Calculated properties

r²SCAN (VASP, free layers: 3, k points: 16, layers: 7) run on oxygen on Ag(111) at -2% strain finished: O adsorption energy at 1/4 ML = -0.56 eV, change in work function at 1/4 ML = 1.28 eV
kinetic Monte Carlo on BEEF-vdW (VASP) run on O on V(110) exposed to 3 L O2 at 350 K finished: oxygen coverage = 0.46 ML
r²SCAN run on a Σ19(331) grain boundary in Cu with S in hole 1 finished: excess volume = 1.21 Å, specific resistance = 0.915 fΩ m²
PET-MAD (a learned potential) run on a Σ5(210) grain boundary in Rh with S in hole 1 finished: segregation energy per defect = -2.04 eV, boundary energy = -0.65 J/m², excess volume = 0.829 Å
r²SCAN (VASP, relaxed) run on P substituting for Ge in an amorphous Ti0.33(Si,Ge)0.67 contact film on Si0.5Ge0.5 (sample 3, site 5, 3 Ti and 2 Si neighbors) finished: segregation energy from the bulk = -1.32 eV, shift of the electron barrier = 0.01 eV, volume added by the dopant = -2.53 Å³
LDA (VASP, mesh ang: 32) run on Co Σ11(113) with H_i at GB site 1 finished: segregation energy per defect = -0.1 eV
HSE06 + spin-orbit coupling run on Ga for Ge in plane 5 (site 3, with 1 Ge and 3 Si as neighbours) at a contact of amorphous Ti0.50(Si,Ge)0.50 on Si0.5Ge0.5, sample 4 finished: segregation energy from the bulk = -0.48 eV, shift of the electron barrier = 0.774 eV
LDA (CP2K, on a learned potential's structure, transmission mesh ang: 130) run on Σ = 27 (115) copper grain boundary finished: specific resistance = 0.083 fΩ m²
HSE06 run on bismuth diffusion along the Si³⁺–O–Si⁴⁺ bridge (no. 6, bond angle 131°) in SiO2/Si(110) interface model A finished: formation energy relative to the atom in crystalline Si = 1.95 eV
HSE06 run on Si migration along O-Si⁴⁺-O at the Si(001)/SiO2 interface (model A, around site 17, Si-O-Si angles 142° and 165°) finished: migration barrier = 1.20 eV
r²SCAN run on a Σ3(112) grain boundary in W with P for its tight atom finished: segregation energy per defect = -1.05 eV, boundary energy = -0.52 J/m², excess volume = 1.05 Å
HSE06 run on germanium diffusion via O–Si⁴⁺–O around site 28 in SiO2/Si(110) interface model D (∠Si–O–Si = 158° and 135°) finished: formation energy relative to the atom in crystalline Si = 4.59 eV, energy change in the hop = -0.730 eV, migration barrier = 0.27 eV
HSE06 + spin-orbit coupling run on B-doped a-Ti0.33Si0.67/Si contact (sample 3, dopant on Si site 2 in the film, coordination 3 Ti + 2 Si) finished: segregation energy from the bulk = -1.10 eV, shift of the electron barrier = 0.04 eV
r²SCAN (our DFT code, on VASP's structure) run on C-for-Si substitution in layer 4 of a-Ti0.62(Si,Ge)0.38/Si0.5Ge0.5 interface sample 1 (site 1, NN: 2 Ge + 2 Si) finished: segregation energy from the bulk = 0.07 eV, shift of the electron barrier = -0.025 eV
r²SCAN (VASP) run on O2 on bare Rh_ML/Ir(111) finished: O2 dissociation barrier = 0.00 eV, O2 dissociative adsorption energy = -4.08 eV, work function before O2 arrives = 4.99 eV
HSE06 run on Si(001)/SiO2 interface (model B) with P jumping along Si³⁺-O-Si³⁺ bridge no. 6 (Si-O-Si = 137°) finished: formation energy relative to the atom in crystalline Si = 3.95 eV, energy change in the hop = 0.280 eV, migration barrier = 0.28 eV
CCSD(T) at the basis limit run on Al(SiH3) insertion into H3Si-I finished: binding energy of the complex = 21.24 kJ/mol, insertion barrier = 8.13 kJ/mol, reaction energy = -202.77 kJ/mol
r²SCAN run on Mo Σ9(114) grain boundary finished: boundary energy = 2.112 J/m², excess volume = 0.292 Å
r²SCAN (VASP, relaxed, k points: 4) run on P substituting for Si in atomic layer 1 of the interface between amorphous Ti0.50Si0.50 and Si (site 3, coordinated by 6 Ti and 2 Si, sample 11) finished: segregation energy from the bulk = -0.96 eV, shift of the electron barrier = -0.029 eV, volume added by the dopant = 1.04 Å³
HSE06 + spin-orbit coupling run on wide sample 9 of the Si/amorphous Ti0.50Si0.50 junction with Si replaced by Al at site 1 of the film (coordination shell of 2 Ti and 2 Si) finished: segregation energy from the bulk = -1.57 eV, shift of the electron barrier = 0.053 eV
LDA (Quantum ESPRESSO, on a learned potential's structure) run on Σ5(210) molybdenum grain boundary with sulfur occupying interstitial position 1 finished: segregation energy per defect = -2.54 eV, boundary energy = 0.26 J/m²
r²SCAN run on S-for-Si substitution in layer 3 of a-Ti0.33(Si,Ge)0.67/Si0.5Ge0.5 interface sample 4 (site 2, NN: 1 Ge + 3 Si) finished: volume added by the dopant = 11.1 Å³, energy left once the dopant is taken out = 0.0011 eV, volume change left once the dopant is taken out, in size = 0.12 Å³
PET-MAD (a learned potential) run on O on Pd(111) exposed to 3 L O2 at 350 K finished: adsorption energy of the last O atoms = -1.42 eV, mean O adsorption energy = -1.89 eV
HSE06 (our DFT code, unrelaxed) run on Si0.5Ge0.5 contacted by amorphous Ti0.50(Si,Ge)0.50 (wide sample 6) with As in place of Ge at site 6 of plane 4 (neighboring atoms: 2 Ge, 2 Si) finished: segregation energy from the bulk = -0.73 eV, shift of the electron barrier = -0.534 eV